Computed values

[r²SCAN+rVV10] PbAl2O4 in Ama2: formation energy = -2.7 eV/atom
[r²SCAN+U] MgMn2TiO6 in R3: formation energy = -2.6 eV/atom
[GGA-PBE] AuSiY in P63/mmc, #194: formation energy = -0.8 eV/atom
[r²SCAN] TiNi9Si2 in P4/mmm: formation energy = -0.4 eV/atom
[r²SCAN] CMn2 in Pbcn, #60: formation energy = -0.1 eV/atom
[r²SCAN+U] Fe3Na4O8Sb in P43212, #96: formation energy = -1.8 eV/atom
[r²SCAN+U] Cl4CrNa2 in C2/c, #15: formation energy = -1.7 eV/atom
[r²SCAN] CsGaO2 in Immm, #71: formation energy = -1.9 eV/atom
[GGA-PBE] CdLuNi4 in F-43m, #216: formation energy = -0.4 eV/atom
[r²SCAN+U] CoF4Na in P1, #1: formation energy = -2.4 eV/atom
[r²SCAN] Fe2NiPd in P4/mmm, #123: formation energy = -0.1 eV/atom
[GGA-PBEsol] hexagonal SrNiO3 in P63/mmc: formation energy = -1.8 eV/atom
[r²SCAN] B2InNdRh6 in Fm-3m, #225: formation energy = -0.6 eV/atom
[r²SCAN+rVV10] Bi2O6TiZn in I4mm, #107: formation energy = -2.0 eV/atom
[r²SCAN] Ag5O6Pb2 in C2/m, #12: formation energy = -0.4 eV/atom
[r²SCAN] CoOs3Ta4 in Im-3m, #229: formation energy = -0.3 eV/atom